Computed values

Task: estimate the DFT (r2SCAN) result for an O atom (bonded to 1 In and 2 Ga; 2.94 Å from the defect) at an O vacancy holding one H (charge +1; as H on metal; the missing O was bonded to 2 In, 1 Ga and 1 Zn; nearest metals Ga at 1.8 Å, Zn at 2.3 Å, In at 2.6 Å, In at 2.9 Å and In at 3.1 Å) in a-In–Ga–Zn–O with cation ratio In:Ga:Zn = 3:1:1 (remark: not checked against measurements; a learned potential made the glass; without the cell's charged background, about 0.2 eV higher per unit of positive charge; with the core hole its sign may differ).
Answer: initial-state O 1s core-level binding energy shift relative to the O average in the defect-free film 0.19 eV and initial-state ΔBE(O 1s) vs. the same atom without the defect 0.16 eV

Task: estimate the DFT (r2SCAN) result for an O atom (bonded to 2 In, 1 Ga and 1 Zn; 3.89 Å from the defect) at an O vacancy holding one H (charge -1; as H on metal; the missing O was bonded to 2 In and 1 Zn; nearest metals In at 1.8 Å, In at 1.9 Å, Zn at 2.2 Å, Ga at 2.8 Å and Ga at 3.0 Å) in amorphous InGaZnO4 (remark: not checked against measurements; a learned potential made the glass; the structure isn't a minimum in HSE06; it may ionize in a larger cell; metals trap two of the electrons, and in HSE06 such forms are almost never as stable as charge +1; without the cell's charged background, about 0.2 eV higher per unit of positive charge; with the core hole its sign may differ).
Answer: initial-state O 1s core-level binding energy shift relative to the O average in the defect-free film -0.38 eV and initial-state ΔBE(O 1s) vs. the same atom without the defect -0.05 eV

Q: What does DFT (r2SCAN) give for an O atom (bonded to 3 Ga; 3.85 Å from the defect) at an O vacancy holding two H (charge 0; as two H on metals; the missing O was bonded to 3 Ga; nearest metals Ga at 1.8 Å, Ga at 1.9 Å, Ga at 2.0 Å, Ga at 2.8 Å and Ga at 3.2 Å) in amorphous Ga2O3 (remark: not checked against measurements; a learned potential made the glass; with the core hole its sign may differ)?
A: The initial-state O 1s core-level binding energy shift relative to the O average in the defect-free film is 0.51 eV and the initial-state ΔBE(O 1s) vs. the same atom without the defect is 0.01 eV.

Q: What does DFT (r2SCAN) give for an O atom (neighbours Ga at 1.97 Å (which has 5 O), Ga at 2.05 Å (6 O), In at 2.33 Å (6 O), In at 2.33 Å (6 O)) in amorphous In-Ga mixed oxide with a molar In-to-Ga ratio of 3:1 (non-defective cell, melt-quench realization 6) (remark: not checked against measurements; a learned potential made the glass)?
A: The initial-state O 1s core-level binding energy shift relative to the O average in the defect-free film is -0.39 eV.

Q: What does DFT (r2SCAN) give for an O atom (bonded to 2 Ga and 2 Zn; 2.92 Å from the defect) at interstitial H (charge +1; as a hydroxyl; nearest metals Ga at 2.4 Å, Zn at 2.6 Å, Ga at 2.6 Å, Zn at 3.1 Å and Ga at 3.1 Å) in amorphous Ga-Zn mixed oxide with a molar Ga-to-Zn ratio of 5:1 (remark: not checked against measurements; a learned potential made the glass; includes a lasting rearrangement of the glass; without the cell's charged background, about 0.2 eV higher per unit of positive charge; with the core hole its sign may differ)?
A: The initial-state O 1s core-level binding energy shift relative to the O average in the defect-free film is 0.40 eV and the initial-state ΔBE(O 1s) vs. the same atom without the defect is 0.28 eV.

Q: What does DFT (r2SCAN) give for an O atom (bonded to 1 In, 1 Ga and 1 Zn; 3.51 Å from the defect) at interstitial H (charge -1; as a hydroxyl; nearest metals Ga at 2.4 Å, In at 2.7 Å, In at 2.7 Å, In at 2.9 Å and In at 3.1 Å) in a-In–Ga–Zn–O with cation ratio In:Ga:Zn = 4:1:1 (remark: not checked against measurements; a learned potential made the glass; metals trap two of the electrons, and in HSE06 such forms are almost never as stable as charge +1; includes a lasting rearrangement of the glass; without the cell's charged background, about 0.2 eV higher per unit of positive charge; with the core hole its sign may differ)?
A: The initial-state O 1s core-level binding energy shift relative to the O average in the defect-free film is 0.53 eV and the initial-state ΔBE(O 1s) vs. the same atom without the defect is 0.30 eV.

Q: What does DFT (r2SCAN) give for an O atom (bonded to 1 In, 1 Ga and 1 Zn; 2.87 Å from the defect) at interstitial H (charge -1; as H on metal; nearest metals Ga at 1.7 Å, Ga at 1.8 Å, Ga at 2.7 Å, Ga at 2.9 Å and Zn at 3.2 Å) in amorphous In-Ga-Zn oxide (In:Ga:Zn = 1:4:1) (remark: not checked against measurements; a learned potential made the glass; usually not the lowest form at this charge; without the cell's charged background, about 0.2 eV higher per unit of positive charge; with the core hole its sign may differ)?
A: The initial-state O 1s core-level binding energy shift relative to the O average in the defect-free film is -0.54 eV and the initial-state ΔBE(O 1s) vs. the same atom without the defect is 0.00 eV.

Q: What does DFT (r2SCAN) give for an O atom (neighbours Ga at 1.96 Å (which has 4 O), Zn at 2.02 Å (4 O), Ga at 2.07 Å (4 O), Zn at 2.10 Å (4 O); 2.48 Å from the defect) at an O vacancy (charge +2; the missing O was bonded to 1 Ga and 3 Zn; nearest metals Ga at 2.1 Å, Zn at 2.3 Å, Zn at 2.4 Å, Zn at 2.5 Å and Zn at 3.2 Å) in amorphous Ga-Zn mixed oxide with a molar Ga-to-Zn ratio of 1:2 (remark: not checked against measurements; a learned potential made the glass; without the cell's charged background, about 0.2 eV higher per unit of positive charge; with the core hole its sign may differ)?
A: The initial-state O 1s core-level binding energy shift relative to the O average in the defect-free film is 1.13 eV and the initial-state ΔBE(O 1s) vs. the same atom without the defect is 1.24 eV.

Task: estimate the DFT (r2SCAN) result for an O atom (bonded to 1 In and 2 Ga; 3.13 Å from the defect) at interstitial H (charge -1; as a hydroxyl; nearest metals Ga at 2.5 Å, Ga at 2.6 Å, In at 2.6 Å, Ga at 2.8 Å and In at 2.8 Å) in amorphous In-Ga mixed oxide with a molar In-to-Ga ratio of 1:2 (remark: not checked against measurements; a learned potential made the glass; metals trap two of the electrons, and in HSE06 such forms are almost never as stable as charge +1; includes a lasting rearrangement of the glass; without the cell's charged background, about 0.2 eV higher per unit of positive charge; with the core hole its sign may differ).
Answer: initial-state O 1s core-level binding energy shift relative to the O average in the defect-free film 0.45 eV and initial-state ΔBE(O 1s) vs. the same atom without the defect 0.01 eV

Task: estimate the DFT (r2SCAN) result for an O atom (bonded to 3 Ga; 3.34 Å from the defect) at an O vacancy holding one H (charge -1; as H on metal; the missing O was bonded to 2 Ga and 2 Zn; nearest metals Ga at 1.6 Å, Ga at 2.1 Å, Zn at 2.4 Å, Zn at 3.3 Å and Zn at 3.4 Å) in amorphous Ga-Zn mixed oxide with a molar Ga-to-Zn ratio of 2:1 (remark: not checked against measurements; a learned potential made the glass; metals trap two of the electrons; includes a lasting rearrangement of the glass; without the cell's charged background, about 0.2 eV higher per unit of positive charge; with the core hole its sign may differ).
Answer: initial-state O 1s core-level binding energy shift relative to the O average in the defect-free film -0.22 eV and initial-state ΔBE(O 1s) vs. the same atom without the defect 0.01 eV

Q: What does DFT (r2SCAN) give for an O atom (bonded to 1 In and 3 Zn; 2.93 Å from the defect) at an O vacancy holding one H (charge -1; as H on metal; the missing O was bonded to 3 In and 1 Zn; nearest metals In at 2.0 Å, Zn at 2.4 Å, In at 2.4 Å, In at 2.5 Å and Zn at 2.9 Å) in amorphous In-Ga-Zn oxide (In:Ga:Zn = 2:1:3) (remark: not checked against measurements; a learned potential made the glass; metals trap two of the electrons, and in HSE06 such forms are almost never as stable as charge +1; includes a lasting rearrangement of the glass; without the cell's charged background, about 0.2 eV higher per unit of positive charge; with the core hole its sign may differ)?
A: The initial-state O 1s core-level binding energy shift relative to the O average in the defect-free film is -0.41 eV and the initial-state ΔBE(O 1s) vs. the same atom without the defect is 0.10 eV.

Task: estimate the DFT (r2SCAN) result for an O atom (bonded to 1 In and 2 Ga; 3.66 Å from the defect) at an O vacancy holding one H (charge +1; as H on metal; the missing O was bonded to 3 Ga; nearest metals Ga at 1.9 Å, Ga at 2.2 Å, Ga at 2.5 Å, Ga at 3.4 Å and Ga at 3.4 Å) in amorphous In-Ga oxide (In:Ga = 1:5) (remark: not checked against measurements; a learned potential made the glass; includes a lasting rearrangement of the glass; without the cell's charged background, about 0.2 eV higher per unit of positive charge; with the core hole its sign may differ).
Answer: initial-state O 1s core-level binding energy shift relative to the O average in the defect-free film -0.20 eV and initial-state ΔBE(O 1s) vs. the same atom without the defect 0.12 eV

Q: What does DFT (r2SCAN) give for an O atom (bonded to 2 In and 2 Ga; 3.39 Å from the defect) at interstitial H (charge -1; as a hydroxyl; nearest metals Zn at 2.4 Å, Ga at 2.4 Å, Ga at 2.5 Å, Ga at 2.7 Å and In at 2.9 Å) in a-In–Ga–Zn–O with cation ratio In:Ga:Zn = 3:2:1 (remark: not checked against measurements; a learned potential made the glass; metals trap two of the electrons, and in HSE06 such forms are almost never as stable as charge +1; includes a lasting rearrangement of the glass; without the cell's charged background, about 0.2 eV higher per unit of positive charge; with the core hole its sign may differ)?
A: The initial-state O 1s core-level binding energy shift relative to the O average in the defect-free film is -0.17 eV and the initial-state ΔBE(O 1s) vs. the same atom without the defect is -0.02 eV.

Q: What does DFT (r2SCAN) give for an O atom (bonded to 3 Ga; 2.57 Å from the defect) at an O vacancy holding one H (charge +1; as H on metal; the missing O was bonded to 1 In, 2 Ga and 1 Zn; nearest metals Ga at 2.0 Å, Zn at 2.1 Å, In at 2.3 Å, Ga at 2.4 Å and Ga at 3.4 Å) in a-In–Ga–Zn–O with cation ratio In:Ga:Zn = 2:3:1 (remark: not checked against measurements; a learned potential made the glass; includes a lasting rearrangement of the glass; without the cell's charged background, about 0.2 eV higher per unit of positive charge; with the core hole its sign may differ)?
A: The initial-state O 1s core-level binding energy shift relative to the O average in the defect-free film is 0.56 eV and the initial-state ΔBE(O 1s) vs. the same atom without the defect is -0.26 eV.

Task: estimate the DFT (r2SCAN) result for an O atom (bonded to 2 In and 1 Ga; 3.99 Å from the defect) at an O vacancy (charge +2; the missing O was bonded to 2 In and 2 Ga; nearest metals Ga at 2.0 Å, Ga at 2.1 Å, In at 2.4 Å, In at 2.5 Å and Ga at 3.2 Å) in amorphous In-Ga oxide (In:Ga = 1:1) (remark: not checked against measurements; a learned potential made the glass; without the cell's charged background, about 0.2 eV higher per unit of positive charge; with the core hole its sign may differ).
Answer: initial-state O 1s core-level binding energy shift relative to the O average in the defect-free film -0.05 eV and initial-state ΔBE(O 1s) vs. the same atom without the defect -0.01 eV

Q: What does DFT (r2SCAN) give for an O atom (neighbours Ga at 1.85 Å (which has 3 O), Zn at 1.93 Å (5 O), In at 2.07 Å (5 O); 2.33 Å from the defect) at an O vacancy (charge 0; the missing O was bonded to 1 In and 2 Ga; nearest metals Ga at 1.1 Å, Ga at 1.7 Å, In at 2.6 Å, In at 3.0 Å and Zn at 3.3 Å) in a-In–Ga–Zn–O with cation ratio In:Ga:Zn = 2:1:1 (remark: not checked against measurements; a learned potential made the glass; with the core hole its sign may differ)?
A: The initial-state O 1s core-level binding energy shift relative to the O average in the defect-free film is -0.06 eV and the initial-state ΔBE(O 1s) vs. the same atom without the defect is 0.39 eV.